Computed values

## monoclinic ZrO2 (P21/c), As on O's site, on the O site with 4 Zr neighbours at a mean 2.21 Å, net spin 0 μB at charge +5 and 1 μB at charge +4, in a metastable form at charge +5
HISS results
remark: it has rearranged away from the named sites; one charge is never the lowest (negative U); an unsure charge correction
generalized coordinate change ΔQ, charge states +5/+4: 7.42 amu^½ Å
largest atom displacement on changing charge state, +5/+4: 0.61 angstrom

## zinc-blende gallium phosphide (#216), antimony at the gallium position, overall spin moment 1 μB when the defect charge is +1, 0 μB when it is 0
DD-r2SCAN results
generalized coordinate change ΔQ, charge states +1/0: 4.18 amu^½ Å
largest atom displacement on changing charge state, +1/0: 0.27 angstrom

## alpha-alumina, carbon at the oxygen position, spin state with total moment 0 μB for defect charge +6 and 1 μB for defect charge +5, metastable form of the defect at charge +6
HSE06 results
remark: it has rearranged away from the named sites; one charge is never the lowest (negative U); the same atoms are lower as another defect; an unsure charge correction
generalized coordinate change ΔQ, charge states +6/+5: 2.01 amu^½ Å
largest atom displacement on changing charge state, +6/+5: 0.31 angstrom

## quartz (silica) (#154), fluorine interstitial, spin state with total moment 0 μB for defect charge +1 and 1 μB for defect charge 0, metastable form of the defect at charge +1
HSE06 results
remark: the same atoms are lower as another defect
generalized coordinate change ΔQ, charge states +1/0: 6.48 amu^½ Å
largest atom displacement on changing charge state, +1/0: 0.83 angstrom

## c-silicon, complex formed by a substitutional germanium atom and a substitutional platinum atom, overall spin moment 1 μB when the defect charge is +1, 0 μB when it is 0
HSE06 results
remark: the spin is unsure; the pair isn't bound at some charges
generalized coordinate change ΔQ, charge states +1/0: 3.22 amu^½ Å
largest atom displacement on changing charge state, +1/0: 0.21 angstrom

## polar orthorhombic hafnium oxide (#29), tungsten at the hafnium position, overall spin moment 0 μB when the defect charge is -4, 1 μB when it is -5
DD-r2SCAN results
remark: one charge is never the lowest (negative U); an unsure charge correction
generalized coordinate change ΔQ, charge states -4/-5: 3.14 amu^½ Å
largest atom displacement on changing charge state, -4/-5: 0.17 angstrom

## rutile GeO2 (P42/mnm), Ag on Ge's site, net spin 2 μB at charge -1 and 1 μB at charge -2
r2SCAN results
generalized coordinate change ΔQ, charge states -1/-2: 1.14 amu^½ Å
largest atom displacement on changing charge state, -1/-2: 0.10 angstrom

## HfZrO4 (HZO) (#7), complex formed by carbon at the oxygen position and the hydrogen interstitial, at an O site coordinated by 1 Hf and 2 Zr (mean distance 2.11 Å), magnetic moment 0 μB in charge state +1 and 1 μB in charge state 0
DD-r2SCAN results
remark: one charge is never the lowest (negative U)
generalized coordinate change ΔQ, charge states +1/0: 4.63 amu^½ Å
largest atom displacement on changing charge state, +1/0: 0.68 angstrom

## anatase titanium dioxide, cobalt at the titanium position, spin state with total moment 3 μB for defect charge 0 and 4 μB for defect charge -1, metastable form of the defect at charge 0
r2SCAN results
remark: the same atoms are lower as another defect
generalized coordinate change ΔQ, charge states 0/-1: 2.85 amu^½ Å
largest atom displacement on changing charge state, 0/-1: 0.29 angstrom

## zircon-type ZrSiO4, nitrogen at the oxygen position, overall spin moment 1 μB when the defect charge is +4, 2 μB when it is +3
HSE06 results
remark: it has rearranged away from the named sites; the same atoms are lower as another defect; one charge is never the lowest (negative U)
generalized coordinate change ΔQ, charge states +4/+3: 9.58 amu^½ Å
largest atom displacement on changing charge state, +4/+3: 1.22 angstrom

## near-interfacial oxygen vacancy in the Al2O3/Ge(001) system, 0.4 Å inside amorphous Al2O3 from interface 1 between Al2O3 and the upper (001) surface of Ge, site with 1 Al + 2 Ge coordination
HSE06 results
remark: one site in one model; one charge is only metastable; includes a wider rearrangement of the stack; the carrier is trapped on other atoms nearby; its rebonding leaves an atom further out short of a bond; not converged with the cell's size; this method missed its lab check; includes rebonding
offset ΔQ of the potential energy minima in the configuration coordinate diagram, 0/-2: 24.1 amu^½ Å

## cassiterite (tin dioxide), yttrium at the tin position, overall spin moment 2 μB when the defect charge is +1, 1 μB when it is 0
DD-r2SCAN results
generalized coordinate change ΔQ, charge states +1/0: 3.59 amu^½ Å
largest atom displacement on changing charge state, +1/0: 0.21 angstrom

## extra H atom at an interstitial site near the amorphous HfO2/amorphous SiO2 interface, amorphous HfO2 layer, 0.1 Å away from interface 1, bonded to 1 oxygen when the charge is +1 and to 1 silicon when it is -1
HSE06 results
remark: one site in one model; includes a wider rearrangement of the stack; not converged with the cell's size; this method missed its lab check; includes rebonding
offset ΔQ of the potential energy minima in the configuration coordinate diagram, +1/-1: 16.3 amu^½ Å

## c-boron arsenide, hydrogen interstitial, spin state with total moment 1 μB for defect charge 0 and 0 μB for defect charge -1, metastable form of the defect at charge 0
r2SCAN results
generalized coordinate change ΔQ, charge states 0/-1: 1.84 amu^½ Å
largest atom displacement on changing charge state, 0/-1: 0.41 angstrom

## β-silicon nitride (#176), complex formed by carbon at the silicon position and a vacant nitrogen site, 3-fold Si-coordinated N site, mean distance 1.74 Å, total magnetic moment 0 μB for q = -1 and 1 μB for q = -2, metastable configuration for q = -2
HISS results
generalized coordinate change ΔQ, charge states -1/-2: 1.81 amu^½ Å
largest atom displacement on changing charge state, -1/-2: 0.24 angstrom

## InGaZnO4 (IGZO) (#10), complex formed by gallium on the zinc site and a vacant zinc site, ordered-cation model, N↑ − N↓ equivalent to 1 μB at q = +2 and 0 μB at q = +1
r2SCAN results
remark: one charge is never the lowest (negative U)
generalized coordinate change ΔQ, charge states +2/+1: 3.36 amu^½ Å
largest atom displacement on changing charge state, +2/+1: 0.31 angstrom

## 3C-silicon carbide (#216), copper at the silicon position, overall spin moment 2 μB when the defect charge is -1, 1 μB when it is -2
DD-r2SCAN results
remark: the spin is unsure
generalized coordinate change ΔQ, charge states -1/-2: 0.74 amu^½ Å
largest atom displacement on changing charge state, -1/-2: 0.05 angstrom

## diamond (carbon), complex formed by a monovacancy and a monovacancy, overall spin moment 1 μB when the defect charge is +1, 2 μB when it is 0
r2SCAN results
remark: the spin is unsure
generalized coordinate change ΔQ, charge states +1/0: 0.44 amu^½ Å
largest atom displacement on changing charge state, +1/0: 0.05 angstrom